wurtzite gallium arsenide [P63mc] / PBE / lowest optical phonon at the zone centre (negative if imaginary): 55.75 cm⁻¹
2H graphite (carbon) / GFN1-xTB (tight binding) / lowest optical phonon at the zone centre (negative if imaginary): 21.66 cm⁻¹